- fluorinated α-Al2O3(1-102), with 8.2 terminal F and 8.2 bridging F per nm², etch step *AlF3 + HCl(g) → *AlF3-Cl + H (on 1 O) (HCl splitting its H-Cl bond), 1.22 nm² cell: r2SCAN+rVV10 (remark: the saddle covers only a later part of the step; the surface is metastable, as it has a lower form) Al-Cl distance at the transition state (a bond that the reaction forms) 2.16 Å, scissile Cl–H bond length in the transition structure 1.49 Å, transition-state imaginary frequency ν‡ (lower limit) 725 cm^-1